Ca₂MgNpN₄ (#139), at 300 K by r²SCAN => phonon frequency at which cumulative κ_lat reaches 50% of the total 61 cm^-1, phonon frequency at which cumulative κ_lat reaches 90% of the total 259 cm^-1
Dy₃WO₆(BO₃) (#173) by r²SCAN (remark: signs depend on the cell's orientation) => ionic contribution to the Pockels coefficient r33 1.46 pm/V, ionic contribution to the Pockels coefficient r13 0.24 pm/V, ionic contribution to the Pockels coefficient r41 -0.13 pm/V, ionic contribution to the Pockels coefficient r51 -0.05 pm/V
AlTa(PO₄)₂(SO₄) (#9) by r²SCAN => largest component of the Pockels tensor 2.80 pm/V, largest product of the cubed refractive index and the Pockels coefficient 13.7 pm/V, largest n³r divided by the dielectric constant along the field 1.58 pm/V
demicheleite-(Br) (BiSBr) by r2SCAN+rVV10 => nearest-neighbour Bi–S distance 2.61 angstrom, nearest-neighbour Bi–Br distance 3.03 angstrom
LaAuO (#129), mobile electrons by HSE06 with spin–orbit coupling => (PF/τ)_max (300 K) 18 ×10¹⁰ W/(m K² s), (PF/τ)_max (600 K) 35 ×10¹⁰ W/(m K² s), (PF/τ)_max (900 K) 47 ×10¹⁰ W/(m K² s)
TlPTeO₅ (#2), at 300 K by r²SCAN => median speed of heat-carrying phonons along the lowest-κ direction 0.91 km/s, median heat-carrier lifetime in the least thermally conductive direction 5.0 ps
Y₆Al₂O (#225) by r²SCAN => average second-order on-site IFC of Y atoms 85 N/m, average second-order on-site IFC of Al atoms 56 N/m, average second-order on-site IFC of O atoms 102 N/m
Ba₂Mn₃As₂O₂ (#139) by r²SCAN => rms displacement of O along c at 298 K 0.113 angstrom, rms displacement of O perpendicular to c at 298 K 0.092 angstrom
FeO (#15) by r2SCAN+U => root-mean-square displacement of Fe along one axis at 0 K 0.042 angstrom, root-mean-square displacement of O along one axis at 0 K 0.056 angstrom
LiMnVO₄ (#63), at 300 K by r2SCAN+U => phonon frequency at which cumulative κ_lat reaches 50% of the total 79 cm^-1, phonon frequency at which cumulative κ_lat reaches 90% of the total 173 cm^-1
Sr₂VS₄ (#34), at 300 K by r2SCAN+rVV10 => frequency at 50% cumulative lattice thermal conductivity for 100 nm grains 37 cm^-1, frequency at 90% cumulative lattice thermal conductivity for 100 nm grains 154 cm^-1
ZnGeSe₂ (#156), hole carriers by r2SCAN with spin–orbit coupling => (PF/τ)_max (300 K) 12 ×10¹⁰ W/(m K² s), (PF/τ)_max (600 K) 35 ×10¹⁰ W/(m K² s), (PF/τ)_max (900 K) 59 ×10¹⁰ W/(m K² s)
Sc6Cu2O (P21/c), Cu 2p core level, reference: copper, in space group 225 by r²SCAN => XPS binding energy referenced to EF 933.50 eV, core-level shift (CLS) 0.80 eV, initial-state contribution to the binding energy shift 1.04 eV, BE shift due to core-hole screening -0.24 eV
stannite-type Cu₂CoSiS₄ by r²SCAN => vibrational free energy at 50 K 45 meV/atom, vibrational free energy at 100 K 42 meV/atom, vibrational free energy at 200 K 28 meV/atom, vibrational free energy at 298 K 4 meV/atom, vibrational free energy at 600 K -109 meV/atom, vibrational free energy at 1000 K -316 meV/atom
ordered HgTe₀.₇₅S₀.₂₅ (#115), mobile electrons by r2SCAN with spin–orbit coupling (remark: The undoped crystal's own electrons and holes change the coefficient by 10 μV/K or more up to 10¹⁸ per cm³ at 300 K, up to 10¹⁹ at 600 K and up to 10¹⁹ at 900 K, and the second set's often at heavier doping and lower temperature too. Those values hang on the gap, and on giving electrons and holes the same relaxation time. r2SCAN usually makes a gap too narrow. HSE06 gives these bands a gap of 0.02 eV) => thermopower at 300 K for a doping level of 1e+18 cm⁻³ -80 uV/K, thermopower at 300 K for a doping level of 1e+19 cm⁻³ -87 uV/K, thermopower at 300 K for a doping level of 1e+20 cm⁻³ -25 uV/K
Sr2Zn2O2TeS (P3m1) by r²SCAN => main Raman peak position 122 cm^-1, area fraction of the most intense Raman line in per cent 24, scattering efficiency of the strongest Raman line 110 ×10⁻⁹ per cm per sr, total Raman scattering efficiency 460 ×10⁻⁹ per cm per sr, average electronic dielectric constant 4.99
BaSrGeO₄ (#19) by r²SCAN => longitudinal e_max 0.02 C/m2, maximum longitudinal piezoelectric strain coefficient 0.4 pC/N, maximum shear piezoelectric response d_shear 4.5 pC/N, magnitude of the piezoelectric charge constant under hydrostatic pressure 0.0 pC/N, largest longitudinal open-circuit electric field per unit uniaxial stress 3.2 mV m/N, maximum k_t² 0.0 %
Ca₄P₂Te (#122), hole carriers by HSE06 with spin–orbit coupling => thermopower at 300 K for a doping level of 1e+18 cm⁻³ 444 uV/K, thermopower at 300 K for a doping level of 1e+19 cm⁻³ 251 uV/K, thermopower at 300 K for a doping level of 1e+20 cm⁻³ 96 uV/K, thermopower at 300 K for a doping level of 1e+21 cm⁻³ 36 uV/K
CoBPO₄(OH)₂ (#152) by r2SCAN+U and HSE06 => static k value 6.3
MoO(PO₄) (#9) by r2SCAN+U and HSE06 => vibrational frequency with the highest IR intensity 978 cm^-1, band strength A of the most intense IR absorption 2334 km/mol, infrared intensity sum 8922 km/mol, wavenumber of the highest-lying longitudinal polar phonon 1185 cm^-1
CdSeO₄ (#31), hole carriers by HSE06 with spin–orbit coupling => thermopower at 600 K for a doping level of 1e+18 cm⁻³ 868 uV/K, thermopower at 600 K for a doping level of 1e+19 cm⁻³ 669 uV/K, thermopower at 600 K for a doping level of 1e+20 cm⁻³ 471 uV/K, thermopower at 600 K for a doping level of 1e+21 cm⁻³ 274 uV/K
MnIn(BO₃)₂ (#2), at 300 K by r2SCAN+U => phonon thermal conductivity along the a axis 15 W/mK, phonon thermal conductivity along b 12 W/mK, κL,c 11 W/mK
ordered InAs₀.₂₅P₀.₇₅ (#38), hole carriers by HSE06 with spin–orbit coupling => (PF/τ)_max (300 K) 9.0 ×10¹⁰ W/(m K² s), (PF/τ)_max (600 K) 31 ×10¹⁰ W/(m K² s), (PF/τ)_max (900 K) 56 ×10¹⁰ W/(m K² s)
Ti2Bi (I4/mmm) by r²SCAN => average linear thermal expansion coefficient at 300 K 7.7 ppm/K, fully quasi-harmonic thermal expansion coefficient at 300 K 8.2 ppm/K, electronic contribution to the CTE -0.3 ppm/K, average Gruneisen parameter at 300 K 0.90, thermal pressure coefficient at 300 K 1.7 MPa/K, ZPE-induced relative change in equilibrium volume 0.30 % of volume